Computed values

HSE06 hybrid DFT predicts that the (11-20) surface of YAgSe2 (space group P-3m1) (8.0 Å film) has a theoretical band-gap energy of 2.47 eV. MACE-MPA-0 (machine-learned potential) gives a neutral copper antisite on the indium site (CuIn) in CuIn (space group No. 194) (24-atom cell, Cu-rich) a ΔEf of 0.64 eV. DFT (PBEsol) predicts that Ta3W3Si2Ge (space group No. 189) has a volume per atom of 15.4 A^3/atom. PET-OMat-S (machine-learned potential) gives a (110) slab of ScCoPtGa (space group No. 216) (8.7 Å film) an E_surf of 1.30 J m⁻². r2SCAN meta-GGA gives the neutral nickel vacancy (VNi) (site 2 of 3) in Fe4RhNi3 (space group No. 51) (32-atom cell) an average outward breathing displacement of the defect's nearest neighbours of -0.024 Å and a maximum displacement of a host atom from its unrelaxed position of 0.230 Å. MACE-MPA-0 (machine-learned potential) predicts that IrRhZnSn (space group No. 216) has a volume per atom of 15.4 A^3/atom. HSE12s predicts that a (010) slab of double perovskite La2ZnIrO6 (8.6 Å film) has a magnetic moment of 0.10 μ_B/atom. DFT (PBEsol) predicts that a (110) slab of Zr4ZnIn (space group No. 12) (10.9 Å film) has an E_surf of 1.78 J m⁻².